r²SCAN gives a neutral aluminum monovacancy (site 4 of 4) in Ni3Al8 [C2/m, monoclinic] (Al-rich limit, 33-atom supercell) (remark: doubtful: it includes the strain energy of another functional's geometry) a ΔE_f of 0.2 eV.

GGA-PBEsol gives Sr substituting for Ba (site 1 of 2) in 6H-BaRuO3 [P63/mmc] (1 in 6) a substitution energy of 0.2 eV.

HSE predicts that the (010) facet of Zr2ZnAl [Amm2, orthorhombic] (8.4 Å thick) (remark: doubtful: it includes the strain energy of another functional's geometry) has a surface energy γ of 1.9 J/m².

r²SCAN gives Mg2Y6C [C2/m, monoclinic] a D(E) averaged from about 0.2 eV below to about 0.2 eV above E_F of 0.672 states/eV per atom.

GGA-PBEsol gives Ti substituting for Zr (7-fold site) in Zr5Te4 [I4/m] (1 in 15) a D(E) averaged from about 0.4 eV below to about 0.4 eV above E_F of 0.665 states/eV per atom.

r²SCAN gives Ni substituting for Pt (next to 2 Cu and 10 Pt) in Pt8Cu [I4/mmm] (12.5% Ni) a D(E) averaged from about 0.4 eV below to about 0.4 eV above E_F of 1.085 states/eV per atom, a spin polarization P close to the Fermi level of -19.53 % and a maximum site-projected spin moment of 1.079 Bohr magnetons.

r²SCAN gives the (010) facet of Ba2NiB2O6 [C2/m, monoclinic] (7.9 Å thick) a surface energy γ of 1.0 J/m².

AM05 predicts that the (110) facet of Sr2Ca [I4/mmm, tetragonal] (14.5 Å thick) has a workfunction of 1.0 eV.

HSE predicts that the (100) surface of Rb5Cl4I [C2/m] (20.5 Å film) has a calculated energy gap of 4.0 eV.

HSE predicts that a neutral silicon monovacancy (site 7 of 8) in TiPt4Pd3Si8 [Pm, monoclinic] (simulation box of 32 atoms) has a D(E) averaged from about 0.4 eV below to about 0.4 eV above E_F of 0.273 states/eV per atom.

r2SCANh predicts that InAl3SbAs3 [P1, triclinic] has a calculated energy gap of 1.7 eV.

WC predicts that ScInZnN [Cmcm, orthorhombic] has a D(E) averaged from about 0.4 eV below to about 0.4 eV above E_F of 0.295 states/eV per atom.

HSE12s gives a neutral platinum monovacancy in Mg3Pt2Au [P4/mmm, tetragonal] (simulation box of 54 atoms) a D(E) averaged from about 0.4 eV below to about 0.4 eV above E_F of 0.219 states/eV per atom.

r2SCAN+D3(BJ)-ATM gives a neutral ruthenium monovacancy in Sr2RuRhGe2 [P-4m2, tetragonal] (simulation box of 24 atoms) a D(E) averaged from about 0.4 eV below to about 0.4 eV above E_F of 0.531 states/eV per atom.

HSE gives AgBS2 [R3c, rhombohedral] a calculated maximum gap around the Fermi energy of 3.055 eV and a calculated E_LUMO − E_HOMO of 3.055 eV.

r²SCAN predicts that a neutral antimony monovacancy (site 4 of 4) in InGa3Sb4 [P3m1, trigonal] (pure-element reservoirs, 32-atom supercell) (remark: doubtful) has a ΔE_f of 2.1 eV.

r2SCAN+SOC predicts that the (110) facet of TiIrCoSi [F-43m, cubic] (4.2 Å thick) (remark: not the ground state) has a total magnetic moment per atom of 0.1 μ_B/atom.

BEEF-vdW predicts that the (100) surface of TiMo3 [Cmmm] (9.4 Å film) has a workfunction of 4.0 eV.

rMS-RPBEl gives MgRh4Se8 [F-43m, cubic] a calculated energy gap of 0.0 eV.

r2SCAN+rVV10+SOC predicts that LaFeIrSi2 [I-4m2, tetragonal] has a D(E) averaged from about 0.4 eV below to about 0.4 eV above E_F of 0.500 states/eV per atom.

GGA-PBEsol gives Sr8Si3GeO16 [P1, triclinic] a calculated energy gap of 4.3 eV.

HSE predicts that LaRh6Sn4 [P-6m2] has a D(E) averaged from about 0.4 eV below to about 0.4 eV above E_F of 0.328 states/eV per atom.

GGA-PBEsol gives the (100) facet of Fe4ZnGa [C2/m, monoclinic] (14.0 Å thick) a workfunction of 4.2 eV.

GGA-PBEsol predicts that a neutral cobalt monovacancy in Ba2Cu2CoO2S2 [I4/mmm, tetragonal] (pure-element reservoirs, 36-atom supercell) has a ΔE_f of -0.3 eV.